With hybrid DFT (HSE06), we obtain for Mg2AsN3 in Cmc21 a calculated bandgap energy of 4.10 eV.